Crystal & Symmetry & Functional & Result \\
\hline
trigonal CaMgGa$_{2}$Al$_{2}$ & P$\bar{3}$m1, No. 164 & r2SCAN & shear modulus of elasticity 31.7 GPa; elastic modulus (E) 79.2 GPa; Poisson coefficient 0.25; ρ 3.57 g/cm³; bulk modulus of elasticity 52.1 GPa; A^U 0.33 \\
trigonal ordered CrSe$_{1.5}$S$_{0.5}$ & P3m1, No. 156 & r²SCAN+rVV10 & number of electrons in occupied 3d states per Cr atom 5.0; occupied Cr 3d band centre relative to the VBM -2.14 eV; number of electrons in occupied 4p states per Se atom 4.3; occupied Se 4p band centre relative to the VBM -2.90 eV; number of electrons in occupied 3p states per S atom 4.4; occupied S 3p band centre relative to the VBM -3.14 eV \\
monoclinic Ca$_{2}$CuGa$_{2}$ & C2/m, No. 12 & r2SCAN & number of electrons in occupied 3d states per Cu atom 9.7; copper 3d band centre (filled states only, Fermi level at zero) -3.08 eV; number of electrons in occupied 4s states per Ga atom 1.5; gallium 4s band centre (filled states only, Fermi level at zero) -6.09 eV; number of electrons in occupied 4p states per Ga atom 2.9; gallium 4p band centre (filled states only, Fermi level at zero) -1.83 eV \\
tetragonal YbPd$_{2}$SiP & I4mm, No. 107 & r2SCAN & electronic density of states at the Fermi level N(E$_{F}$) 0.63 per eV per atom \\
monoclinic Y$_{6}$Si$_{2}$Te$_{3}$Se & C2/m, No. 12 & r²SCAN+rVV10 & interband part of Im ε(ω) at a photon energy of 0.5 eV 11; interband part of Im ε(ω) at a photon energy of 0.75 eV 3.6; interband part of Im ε(ω) at a photon energy of 1 eV 2.3; interband part of Im ε(ω) at a photon energy of 1.25 eV 5.0; interband part of Im ε(ω) at a photon energy of 1.5 eV 8.6; interband part of Im ε(ω) at a photon energy of 2 eV 9.1 \\
TiFeAs & P4/nmm & r2SCAN & mean Ti Bader volume 10.8 Å^3; mean Fe Bader volume 11.7 Å^3; mean As Bader volume 20.5 Å^3 \\
tetragonal SrMn$_{2}$As$_{2}$ & I4/mmm, No. 139 & r2SCAN & size of the Mn NMR quadrupolar coupling C$_{Q}$ 19.0 MHz; highest nuclear quadrupole resonance frequency of manganese 5.69 MHz; V$_{zz}$(As) -0.77 ×10²¹ V/m²; As-site field-gradient asymmetry parameter 0.00; size of the As NMR quadrupolar coupling C$_{Q}$ 5.75 MHz; highest nuclear quadrupole resonance frequency of arsenic 2.88 MHz \\
monoclinic Tl$_{3}$Ac$_{2}$NpTe$_{6}$ & C2/m, No. 12 & HSE06 & calculated band gap 1.46 eV \\